Computed values

r2SCAN run on Sr2RhAg [P4/mmm] finished: ρλ along the c-axis = 29.93 10⁻¹⁶ Ω m²
r2SCAN run on tetragonal Mo3Nb2Ti [P4/mmm, #123] finished: ρλ along the c-axis = 6.784 10⁻¹⁶ Ω m²
r2SCAN run on trigonal Al3Au2 [P-3m1, #164] finished: ρλ along the c-axis = 13.53 10⁻¹⁶ Ω m²
PBEsol run on tetragonal IrRuGe2 [P4/mmm, #123] finished: ρλ along the c-axis = 10.28 10⁻¹⁶ Ω m²
PBEsol run on tetragonal ZnMo2Ti3 [P4/mmm, #123] finished: ρλ along the c-axis = 11.63 10⁻¹⁶ Ω m²
r2SCAN run on tetragonal ZrScS [P4/nmm, #129] (remark: doubtful: the cell may not be fully relaxed) finished: ρλ along the c-axis = 56.88 10⁻¹⁶ Ω m²
PBEsol run on hexagonal InAg2Au3 [P-6m2, #187] finished: ρλ along the c-axis = 12.85 10⁻¹⁶ Ω m²
r2SCAN run on hexagonal NiZrSi [P63mc, #186] finished: ρλ along the c-axis = 57.22 10⁻¹⁶ Ω m²
r2SCAN run on hexagonal Cu2Au3La [P6/mmm, #191] finished: ρλ along the c-axis = 7.184 10⁻¹⁶ Ω m²
PBEsol run on Ti2Si [I4/mcm] finished: ρλ along the c-axis = 12.40 10⁻¹⁶ Ω m², ΔE relative to P-62m = 0.33 meV atom⁻¹
PBEsol run on Zn2LaInSi [I4mm] finished: ρλ along the c-axis = 31.52 10⁻¹⁶ Ω m², elastic stiffness constant C11 = 122.1 GPa, elastic stiffness constant C12 = 47.59 GPa, elastic stiffness constant C13 = 66.14 GPa, elastic stiffness constant C33 = 114.4 GPa, elastic stiffness constant C44 = -36.94 GPa
PBEsol run on tetragonal InPt2Ta2 [I4/mmm, #139] finished: ρλ along the c-axis = 26.86 10⁻¹⁶ Ω m²